{"compound": "Mo3N4Ti", "space_group": "P-3m1", "method": "MACE-MPA-0 (machine-learned potential)", "lowest optical phonon at the zone centre (negative if imaginary) [cm⁻¹]": 107.1}
{"compound": "Co5Mo", "space_group": "Cmmm", "system": "on the lattice of MoPd5", "method": "r2SCAN", "remark": "doubtful", "lowest optical phonon at the zone centre (negative if imaginary) [cm⁻¹]": 73.26}